DFT results

Task: estimate the r2SCAN with HSE06 band edges result for ZrNi on Si(110) (remark: this method failed its lab check).
Answer: electron Schottky barrier 0.34 eV and hole Schottky barrier 0.78 eV

Q: What does r2SCAN+rVV10 give for P4/mmm NbRu(111) on P-4m2 InGaAs2(001) [zincblende (100)] (remark: this method failed a lab check: work of separation)?
A: The W$_{sep}$ is 2.88 J/m².

Q: What does r2SCAN+rVV10 give for Fd-3m YNi2(110) on C2/m As2Te3(001)?
A: The shortest film–substrate distance is 2.22 Å and the interface dipole is -0.52 eV.

Task: estimate the r2SCAN+rVV10 result for orthorhombic HfSi$_2$ (001)/hexagonal Ti$_3$Al (10-10).
Answer: W$_{sep}$ 3.76 J/m², shortest film–substrate distance 2.50 Å and work function difference (HfSi$_2$ minus Ti$_3$Al) 0.84 eV

Task: estimate the r2SCAN result for ZrO$_2$ with a HfTa metal gate (remark: a learned potential made the glass; this method failed a lab check: effective work function on HfO₂).
Answer: effective work function 3.691 eV

Task: estimate the r2SCAN+rVV10 with HSE06 band edges result for tetragonal MgF$_2$ (100) on top of tetragonal BaZrN$_2$ (001).
Answer: band offset VBM(MgF$_2$) − VBM(BaZrN$_2$) -8.57 eV and band offset CBM(MgF$_2$) − CBM(BaZrN$_2$) -0.92 eV

Task: estimate the r2SCAN+rVV10 result for cubic Au (111)/monoclinic ScNbO$_4$ (010) (remark: this method failed a lab check: work of separation).
Answer: W$_{sep}$ 0.64 J/m²

Task: estimate the HSE06 + spin-orbit coupling result for the interface of InP with In$_{0.875}$Al$_{0.125}$P (substrate: InP(110)).
Answer: band offset CBM(In$_{0.875}$Al$_{0.125}$P) − CBM(InP) 0.129 eV, band offset VBM(InP) − VBM(In$_{0.875}$Al$_{0.125}$P) 0.024 eV, theoretical band gap of InP 1.384 eV and theoretical band gap of In$_{0.875}$Al$_{0.125}$P 1.537 eV